First-principles data

transition-state theory on optB88-vdW//r2SCAN+rVV10 run on bare molybdenum(110), aniline adsorbed, 1.12 nm² cell (remark: not checked against measurements) finished: Arrhenius Ea for molecular desorption at 250 °C = 2.95 eV, decadic logarithm of the molecular desorption rate constant in s⁻¹ at 150 °C = -16.0, decadic logarithm of the molecular desorption rate constant in s⁻¹ at 250 °C = -9.2, decadic logarithm of the molecular desorption rate constant in s⁻¹ at 350 °C = -4.7, decadic logarithm of the molecular desorption rate constant in s⁻¹ at 450 °C = -1.4
transition-state theory on r2SCAN+rVV10 run on α-cristobalite SiO2(101) with 4.9 NH2 per nm², aniline adsorbed, 1.63 nm² cell (remark: not checked against measurements; the slab has a lower form; the surface is metastable, as it has a lower form) finished: Arrhenius Ea for molecular desorption at 250 °C = 0.62 eV, log10 of the frequency factor for molecular desorption in s⁻¹ at 250 °C = 17.0, decadic logarithm of the molecular desorption rate constant in s⁻¹ at 150 °C = 9.5, decadic logarithm of the molecular desorption rate constant in s⁻¹ at 250 °C = 11.0, decadic logarithm of the molecular desorption rate constant in s⁻¹ at 350 °C = 11.9, decadic logarithm of the molecular desorption rate constant in s⁻¹ at 450 °C = 12.6
transition-state theory on r2SCAN+rVV10 run on bare Ru(0001), triethylaluminium adsorbed on a full inhibitor layer of (dimethylamino)trimethylsilane (bound by SiMe3(NMe2) → SiC5H14N* + ½ H2; 1.9 per nm²), 1.57 nm² cell (remark: not checked against measurements; the inhibitors move aside, over an unknown barrier; with estimated vibrations) finished: Arrhenius Ea for molecular desorption at 250 °C = 0.93 eV, log10 of the frequency factor for molecular desorption in s⁻¹ at 250 °C = 19.9, decadic logarithm of the molecular desorption rate constant in s⁻¹ at 150 °C = 8.8, decadic logarithm of the molecular desorption rate constant in s⁻¹ at 250 °C = 11.0, decadic logarithm of the molecular desorption rate constant in s⁻¹ at 350 °C = 12.4
transition-state theory on optB88-vdW//r2SCAN+rVV10 run on hydroxylated m-ZrO2(-111) slab carrying 4.5 bridging OH per nm², bis(ethylcyclopentadienyl)ruthenium adsorbed on a full inhibitor layer of 3-hexyne (bound by hexyne + H* → C6H11*; 3.0 per nm²), less one molecule per cell,, 1.33 nm² cell (remark: not checked against measurements; the reference layer relaxed to a lower form; with estimated vibrations) finished: Arrhenius Ea for molecular desorption at 250 °C = 0.85 eV, decadic logarithm of the molecular desorption rate constant in s⁻¹ at 150 °C = 8.1, decadic logarithm of the molecular desorption rate constant in s⁻¹ at 250 °C = 10.0, decadic logarithm of the molecular desorption rate constant in s⁻¹ at 350 °C = 11.3
transition-state theory on optB88-vdW//r2SCAN+rVV10 run on bare tungsten(110), bis(tert-butylimido)bis(dimethylamido)molybdenum adsorbed on a full inhibitor layer of butanal (bound by butanal → C4H7O* + ½ H2; 4.0 per nm²), less one molecule per cell,, 1.48 nm² cell (remark: not checked against measurements; with estimated vibrations) finished: Arrhenius Ea for molecular desorption at 250 °C = 1.16 eV, decadic logarithm of the molecular desorption rate constant in s⁻¹ at 150 °C = 5.9, decadic logarithm of the molecular desorption rate constant in s⁻¹ at 250 °C = 8.5, decadic logarithm of the molecular desorption rate constant in s⁻¹ at 350 °C = 10.3
transition-state theory on optB88-vdW//r2SCAN+rVV10 run on Cu2O(100) with 5.6 bridging OH per 100 Å² (model for the native oxide on copper), bis(ethylcyclopentadienyl)ruthenium adsorbed on a full inhibitor layer of (dimethylamino)trimethylsilane (bound by SiMe3(NMe2) + H* → SiC3H9* + C2H7N; 2.8 per nm²), less one molecule per cell,, 1.43 nm² cell (remark: not checked against measurements; with estimated vibrations) finished: Arrhenius Ea for molecular desorption at 250 °C = 0.96 eV, decadic logarithm of the molecular desorption rate constant in s⁻¹ at 150 °C = 6.8, decadic logarithm of the molecular desorption rate constant in s⁻¹ at 250 °C = 9.0, decadic logarithm of the molecular desorption rate constant in s⁻¹ at 350 °C = 10.5
transition-state theory on ωB97M-V//r2SCAN+rVV10 run on a-Al2O3 with a surface OH coverage of 7.2 per nm², Mo(CO)6 adsorbed on a full inhibitor layer of acetic acid (bound by AcOH + OH* → C2H3O2* + H2O; 5.4 per nm²), 1.11 nm² cell (remark: not checked against measurements; one patch of a glass that a learned potential made; the reference layer relaxed to a lower form; the slab has a lower form; with estimated vibrations) finished: Arrhenius Ea for molecular desorption at 250 °C = 0.52 eV, decadic logarithm of the molecular desorption rate constant in s⁻¹ at 150 °C = 10.2, decadic logarithm of the molecular desorption rate constant in s⁻¹ at 250 °C = 11.4, decadic logarithm of the molecular desorption rate constant in s⁻¹ at 350 °C = 12.2
transition-state theory on r2SCAN+rVV10 run on bare C54-TiSi2(001), RuO4 adsorbed, 1.57 nm² cell (remark: not checked against measurements; includes a rearrangement of the surface; the adsorbed molecule has a nearly broken bond; the slab has a lower form) finished: Arrhenius Ea for molecular desorption at 250 °C = 7.39 eV, log10 of the frequency factor for molecular desorption in s⁻¹ at 250 °C = 17.7, decadic logarithm of the molecular desorption rate constant in s⁻¹ at 150 °C = -70.4, decadic logarithm of the molecular desorption rate constant in s⁻¹ at 250 °C = -53.5, decadic logarithm of the molecular desorption rate constant in s⁻¹ at 350 °C = -42.1, decadic logarithm of the molecular desorption rate constant in s⁻¹ at 450 °C = -33.9
transition-state theory on optB88-vdW//r2SCAN+rVV10 run on amorphous WO3 with an OH density of 4.1 nm⁻², as a model of native W oxide, MoOF4 adsorbed, 1.46 nm² cell (remark: not checked against measurements; one patch of a glass that a learned potential made) finished: Arrhenius Ea for molecular desorption at 250 °C = 0.86 eV, decadic logarithm of the molecular desorption rate constant in s⁻¹ at 150 °C = 6.8, decadic logarithm of the molecular desorption rate constant in s⁻¹ at 250 °C = 8.7, decadic logarithm of the molecular desorption rate constant in s⁻¹ at 350 °C = 10.1, decadic logarithm of the molecular desorption rate constant in s⁻¹ at 450 °C = 11.0
transition-state theory on ωB97M-V//r2SCAN+rVV10 run on amorphous Si3N4 film surface with NH2 and NH site densities of 4.3 and 4.3 nm⁻², respectively, HfCl4 adsorbed on a full inhibitor layer of HCOOH (bound by HCOOH + NH2* → CHO2* + NH3; 4.3 per nm²), less one molecule per cell,, 1.16 nm² cell (remark: not checked against measurements; one patch of a glass that a learned potential made; the slab has a lower form; with estimated vibrations) finished: Arrhenius Ea for molecular desorption at 250 °C = 1.71 eV, decadic logarithm of the molecular desorption rate constant in s⁻¹ at 150 °C = -2.5, decadic logarithm of the molecular desorption rate constant in s⁻¹ at 250 °C = 1.4, decadic logarithm of the molecular desorption rate constant in s⁻¹ at 350 °C = 4.1
transition-state theory on HSE06-D3(BJ)//r2SCAN+rVV10 run on a-HfO2 with a surface OH coverage of 6.7 per nm², isopropanol adsorbed, 1.19 nm² cell (remark: not checked against measurements; one patch of a glass that a learned potential made) finished: Arrhenius Ea for molecular desorption at 250 °C = 1.14 eV, decadic logarithm of the molecular desorption rate constant in s⁻¹ at 150 °C = 3.6, decadic logarithm of the molecular desorption rate constant in s⁻¹ at 250 °C = 6.3, decadic logarithm of the molecular desorption rate constant in s⁻¹ at 350 °C = 8.0, decadic logarithm of the molecular desorption rate constant in s⁻¹ at 450 °C = 9.3
transition-state theory on r2SCAN+rVV10 run on bare cobalt(0001), (ethylcyclopentadienyl)(pyrrolyl)ruthenium adsorbed, 0.84 nm² cell (remark: crowded by its periodic images; the adsorbed molecule has a nearly broken bond) finished: Arrhenius Ea for molecular desorption at 250 °C = 2.82 eV, log10 of the frequency factor for molecular desorption in s⁻¹ at 250 °C = 17.7, decadic logarithm of the molecular desorption rate constant in s⁻¹ at 150 °C = -16.0, decadic logarithm of the molecular desorption rate constant in s⁻¹ at 250 °C = -9.5, decadic logarithm of the molecular desorption rate constant in s⁻¹ at 350 °C = -5.2, decadic logarithm of the molecular desorption rate constant in s⁻¹ at 450 °C = -2.1
transition-state theory on optB88-vdW//r2SCAN+rVV10 run on bare NiAl(110) slab, MoO2Cl2 adsorbed, 0.92 nm² cell (remark: not checked against measurements; a structure isn't fully relaxed) finished: Arrhenius Ea for molecular desorption at 250 °C = 2.42 eV, decadic logarithm of the molecular desorption rate constant in s⁻¹ at 150 °C = -10.4, decadic logarithm of the molecular desorption rate constant in s⁻¹ at 250 °C = -4.8, decadic logarithm of the molecular desorption rate constant in s⁻¹ at 350 °C = -1.1, decadic logarithm of the molecular desorption rate constant in s⁻¹ at 450 °C = 1.6
transition-state theory on r2SCAN+rVV10 run on a-TiO2 with a surface OH coverage of 4.1 per nm², MoCl5 adsorbed on a full inhibitor layer of aniline (bound by aniline + OH* → C6H6N* + H2O; 2.7 per nm²), less one molecule per cell,, 1.46 nm² cell (remark: not checked against measurements; one patch of a glass that a learned potential made; with estimated vibrations) finished: Arrhenius Ea for molecular desorption at 400 °C = 1.72 eV, log10 of the frequency factor for molecular desorption in s⁻¹ at 400 °C = 18.6, decadic logarithm of the molecular desorption rate constant in s⁻¹ at 250 °C = 2.0, decadic logarithm of the molecular desorption rate constant in s⁻¹ at 400 °C = 5.7, decadic logarithm of the molecular desorption rate constant in s⁻¹ at 550 °C = 8.0
transition-state theory on rev-vdW-DF2//r2SCAN+rVV10 run on bare TiN(100) slab, MoOF4 adsorbed on a full inhibitor layer of acetylacetone (enol) (bound by Hacac → C5H7O2* + ½ H2; 3.4 per nm²), 1.78 nm² cell (remark: not checked against measurements; each molecule is taken to wait as the bound ion; its electronic state is in doubt; the adsorbed precursor is ionized, so this holds only at about one per cell; with estimated vibrations) finished: Arrhenius Ea for molecular desorption at 400 °C = 1.29 eV, decadic logarithm of the molecular desorption rate constant in s⁻¹ at 250 °C = 3.5, decadic logarithm of the molecular desorption rate constant in s⁻¹ at 400 °C = 6.3, decadic logarithm of the molecular desorption rate constant in s⁻¹ at 550 °C = 8.0
transition-state theory on rev-vdW-DF2//r2SCAN+rVV10 run on amorphous MoO3 with 4.1 × 10¹⁴ OH/cm² (model of Mo native oxide), MoOF4 adsorbed, 1.46 nm² cell (remark: not checked against measurements; one patch of a glass that a learned potential made) finished: Arrhenius Ea for molecular desorption at 250 °C = 0.73 eV, decadic logarithm of the molecular desorption rate constant in s⁻¹ at 150 °C = 8.2, decadic logarithm of the molecular desorption rate constant in s⁻¹ at 250 °C = 9.9, decadic logarithm of the molecular desorption rate constant in s⁻¹ at 350 °C = 11.0, decadic logarithm of the molecular desorption rate constant in s⁻¹ at 450 °C = 11.8
transition-state theory on r2SCAN+rVV10 run on a-Ta2O5 with a surface OH coverage of 4.7 per nm², HfCl4 adsorbed on a full inhibitor layer of aniline (bound by aniline + OH* → C6H6N* + H2O; 3.9 per nm²), less one molecule per cell,, 1.27 nm² cell (remark: not checked against measurements; one patch of a glass that a learned potential made; the slab has a lower form; with estimated vibrations) finished: Arrhenius Ea for molecular desorption at 250 °C = 1.14 eV, log10 of the frequency factor for molecular desorption in s⁻¹ at 250 °C = 17.8, decadic logarithm of the molecular desorption rate constant in s⁻¹ at 150 °C = 4.2, decadic logarithm of the molecular desorption rate constant in s⁻¹ at 250 °C = 6.8, decadic logarithm of the molecular desorption rate constant in s⁻¹ at 350 °C = 8.5
transition-state theory on r2SCAN+rVV10 run on bare copper(111), tricarbonyl(trimethylenemethane)ruthenium adsorbed on a full inhibitor layer of 1,3-dimethylimidazol-2-ylidene (bound by IMe → C5H7N2* + ½ H2; 3.4 per nm²), less one molecule per cell,, 1.48 nm² cell (remark: not checked against measurements; with estimated vibrations) finished: Arrhenius Ea for molecular desorption at 250 °C = 0.47 eV, log10 of the frequency factor for molecular desorption in s⁻¹ at 250 °C = 17.6, decadic logarithm of the molecular desorption rate constant in s⁻¹ at 150 °C = 11.9, decadic logarithm of the molecular desorption rate constant in s⁻¹ at 250 °C = 13.0